{"formula": "SiClN(CH3)2_ads → SiN(CH3)2_ads + Cl_ads on silicon-terminated NiSi2(111)", "xc": "optB88-vdW//rev-vdW-DF2", "remark": "the same calculation in rev-vdW-DF2 missed its lab check", "barrier height from the adsorbed reactant to the transition state [eV]": 0.51}
{"formula": "elementary step cyclo[C(CHCH2)CCHCHCH]* → cyclo[C(CHCH2)CCCHCH]* + H* on the Ru(10-15) surface", "xc": "r²SCAN+rVV10//rev-vdW-DF2", "remark": "the same calculation in rev-vdW-DF2 missed its lab check", "barrier height from the adsorbed reactant to the transition state [eV]": 0.85}
{"formula": "the reaction Ta(NH2)Cl2* → Ta(NH)Cl2* + H* on N-terminated ε-TaN(10-11)", "xc": "RPBE//rev-vdW-DF2", "barrier height from the adsorbed reactant to the transition state [eV]": 1.13}
{"formula": "CH2CHCHCO* → CHCHCHCO* + H* on Rh(111)", "xc": "rev-vdW-DF2", "remark": "this method missed its lab check", "barrier height from the adsorbed reactant to the transition state [eV]": 0.57, "transition-state energy referenced to the vapour-phase reactant [eV]": -2.43}
{"formula": "the reaction Mo((CH3)3CN)(N(CH3)2)2* → Mo(N(CH3)2)2* + (CH3)3CN* on Si-terminated Mo3Si(110)", "xc": "rev-vdW-DF2", "remark": "this method missed its lab check", "barrier height from the adsorbed reactant to the transition state [eV]": 0.79}
{"formula": "SiH4(ads) → SiH3(ads) + H(ads) on TiSi2(111) (C54 phase, Si termination, Si precoverage 8.8 nm⁻²)", "case": "1.36 nm² surface supercell", "xc": "optB88-vdW//rev-vdW-DF2", "remark": "the same calculation in rev-vdW-DF2 missed its lab check on clean surfaces' barriers", "barrier height from the adsorbed reactant to the transition state [eV]": 1.01, "activation energy of the reverse reaction from the separately adsorbed products [eV]": 1.48, "transition-state energy referenced to the vapour-phase reactant [eV]": 0.73}
{"formula": "reaction Ir(acac)(CO)2* → Ir(CO)2* + acac* on Ir(111) precovered with 2.5 acac per nm²", "case": "1.61 nm² cell, acac: acetylacetonate", "xc": "optB88-vdW//rev-vdW-DF2", "remark": "the same calculation in rev-vdW-DF2 missed its lab check on clean surfaces' barriers; DFT didn't follow the whole path", "barrier height from the adsorbed reactant to the transition state [eV]": 1.35, "transition-state energy referenced to the vapour-phase reactant [eV]": -0.34, "transition-state energy relative to that on the clean surface, both referenced to the gas phase [eV]": 1.45}
{"formula": "the reaction Co(acac)3* → Co(CH3C(O)CHC(CH2)O)(acac)2* + H* on Co/Si-terminated CoSi(100)", "case": "acac: acetylacetonate", "xc": "RPBE//rev-vdW-DF2", "remark": "the reactant is unbound in this method, so this means little", "barrier height from the adsorbed reactant to the transition state [eV]": 1.01}
{"formula": "cyclo[C(CH2CH3)(SiCl)CHCHCHCH]* → cyclo[C(CH2CH3)(Si)CHCHCHCH]* + Cl* on CsCl-type RuSi(110) with mixed Ru/Si termination", "xc": "r²SCAN+rVV10//rev-vdW-DF2", "remark": "the same calculation in rev-vdW-DF2 missed its lab check", "barrier height from the adsorbed reactant to the transition state [eV]": 1.06}
{"formula": "Mo(NH3)Cl4* → MoCl4* + NH3* on the Mo/N-terminated β-Mo2N(001) surface", "xc": "rev-vdW-DF2", "remark": "this method missed its lab check; only an estimate, as no saddle converged", "barrier height from the adsorbed reactant to the transition state [eV]": 1.15}
{"formula": "transfer of one I atom from SiI2N(C(CH3)(NCH(CH3)2))(CH(CH3)2)* to the Si-terminated CoSi2(111) surface, leaving SiIN(C(CH3)(NCH(CH3)2))(CH(CH3)2)*", "xc": "optB88-vdW//rev-vdW-DF2", "remark": "the same calculation in rev-vdW-DF2 missed its lab check", "barrier height from the adsorbed reactant to the transition state [eV]": 0.09}
{"formula": "reaction Ni(CH2CHCH2)(Cp)* → Ni(cyclo[CCHCHCHCH])(CH2CHCH2)* + H* on Al/Ni-terminated NiAl(110)", "xc": "RPBE//rev-vdW-DF2", "remark": "the reactant is unbound in this method, so this means little", "barrier height from the adsorbed reactant to the transition state [eV]": 1.32}
{"formula": "cleavage of CH2NH2* into CH2* and NH2* on MnP-type RhSi(011) terminated by Si (axis convention b < a < c)", "xc": "rev-vdW-DF2", "remark": "this method missed its lab check", "barrier height from the adsorbed reactant to the transition state [eV]": 0.85}
{"formula": "the reaction Ti(CH3)Cp2* → Ti(CH3)(Cp)* + (Cp)* on Al-terminated Al3Ti(110)", "xc": "rev-vdW-DF2", "remark": "this method missed its lab check; DFT didn't follow the whole path", "barrier height from the adsorbed reactant to the transition state [eV]": 1.26}
{"formula": "decomposition of chemisorbed or physisorbed CH3CH2CH3 to surface-bound CH3CH2CH2 and H on Al/Co-terminated CoAl(110)", "xc": "r²SCAN+rVV10//rev-vdW-DF2", "remark": "the same calculation in rev-vdW-DF2 missed its lab check; the slab's lower magnetic state isn't used", "barrier height from the adsorbed reactant to the transition state [eV]": 0.58, "transition-state energy referenced to the vapour-phase reactant [eV]": 0.15}
{"formula": "dissociation of BHN(C(CH3)(NCH3))(CH3)* into Me-amd* and BH* on Cu(111)", "case": "Me-amd: N,N'-dimethylacetamidinate", "xc": "rev-vdW-DF2", "remark": "this method missed its lab check", "barrier height from the adsorbed reactant to the transition state [eV]": 1.13}